First-principles data

PBEsol (partly with r²SCAN force constants) + T-matrix and Boltzmann transport gives a Pd-on-C substitution in 4H-SiC (4H polytype, hexagonal (h) C site, charge +2, no free-carrier scattering, 1e20 defects/cm³) (remark: the same calculation in r2SCAN missed its lab check on dopants that give free carriers; from a small supercell, whose images affect the defect strongly) an average defect scattering rate of 2 THz phonons from mass contrast alone of 1.2 ns⁻¹, an average defect scattering rate of 3 THz phonons from mass contrast alone of 9.4 ns⁻¹, an average defect scattering rate of 4 THz phonons from mass contrast alone of 66 ns⁻¹, an average defect scattering rate of 6 THz phonons from mass contrast alone of 260 ns⁻¹, an average defect scattering rate of 8 THz phonons from mass contrast alone of 74 ns⁻¹ and an average defect scattering rate of 12 THz phonons from mass contrast alone of 80 ns⁻¹.